Calculated properties

At the PBE0-D3(BJ) level, gaseous La(thd)3 (thd: 2,2,6,6-tetramethyl-3,5-heptanedionato) shows a La-O distance (centre to ligand) of 2.387 Å, an intrinsic atomic orbital charge on the central La of 1.37 e and a Bader charge on the central La of 2.32 e.
At the PBE0-D3(BJ) level, gaseous La(OSiMe3)3 shows a La-O distance (centre to ligand) of 2.152 Å, an intrinsic atomic orbital charge on the central La of 1.30 e and a Bader charge on the central La of 2.17 e.
At the PBE0-D3(BJ) level, gaseous La(acac)3 (acac: acetylacetonato) shows a La-O distance (centre to ligand) of 2.400 Å, an intrinsic atomic orbital charge on the central La of 1.40 e and a Bader charge on the central La of 2.33 e.
According to ωB97X-D3(BJ), gaseous La(OMe)2 (name: dimethoxolanthanum) has a La-O distance (center to ligand) of 2.147 Å and a O-La-O angle of 113 degrees.
At the ωB97X-D3(BJ) level, gaseous La(OH)3⁻ (doublet, anion of: trihydroxolanthanum) shows a La-O distance (center to ligand) of 2.225 Å and a O-La-O angle of 110 degrees.